Simulation summary

At the DFT (PBEsol) level, SrCoPdGa [P21/m, monoclinic] (2/2 superlattice) shows a net magnetic moment μ of 0.24 μB per atom.
According to DFT-LDA, Hf2Ti2Fe3Ir [P4mm, tetragonal] (2/2 superlattice) (remark: doubtful) has a Debye temperature (elastic) of 335.9 K.
According to PET-OMAD-S (machine-learned potential), VAgAu [C2/m, monoclinic] (2/2 superlattice) has a bulk modulus B of 131 GPa.
According to PET-OMat-S (machine-learned potential), MnAl2Ge [P63/mmc, hexagonal] has a heat of formation of -0.15 eV atom⁻¹.
At the DFT (PBEsol) level, CrFeNi8 [P4/n, tetragonal] (2/2 superlattice) (remark: doubtful) shows a D(E) averaged from about 0.4 eV below to about 0.4 eV above EF of 1.426 states/eV per atom, a degree of spin polarisation around EF of -18.80 % and a highest spin moment of any atom of 2.570 μ_B.
According to r2SCAN meta-GGA, Mn2CoRhZn4 [P4/mmm, tetragonal] (1/1 superlattice) has a heat of formation of -0.23 eV atom⁻¹.
According to r2SCAN meta-GGA, Nb2Pd3Pt3 [Pmmn, orthorhombic] (2/2 superlattice) has a mean separation ⟨d⟩ between platinum and its 12 closest neighbors of 2.800 Å.
At the r2SCAN meta-GGA level, α-Ta2C [P-3m1] shows a D(E) averaged from about 0.4 eV below to about 0.4 eV above EF of 0.246 states/eV per atom, a G_VRH of 150.5 GPa, an E_Hill of 381.4 GPa, a C11 of 495.6 GPa, a C12 of 172.6 GPa and a C13 of 147.9 GPa.
At the SevenNet-l3i5 (machine-learned potential) level, ordered Rb0.5K0.5NbO3 [Amm2, orthorhombic] (1/1 superlattice) shows a heat of formation of -2.41 eV atom⁻¹.
According to HSE06 hybrid DFT, CsAgCdSe2 [I-4m2] has a hole conductivity effective mass (directional harmonic mean) of 0.608 mₑ.
At the PBEsol+DMFT level, Zn2CrWN4 [P3m1, trigonal] (2/2 superlattice) shows a largest screened d-shell local moment in the paramagnetic phase of 0.189 μ_B, a largest instantaneous d-shell moment m_inst of 1.889 μ_B and a quasiparticle mass renormalization of 1.400.
According to PET-MAD-S 1.6 (machine-learned potential), Ta3Nb3Pt2 [R32] (1 + 1 superlattice) has a G_VRH of 43.23 GPa, an E_Hill of 119.9 GPa, a maximum zone-centre vibrational frequency of the computational cell of 271.6 1/cm, an isotropic Poisson ratio (VRH) of 0.387, a polycrystalline P-wave velocity of 3.999 km/s and a polycrystalline transverse sound velocity of 1.716 km/s.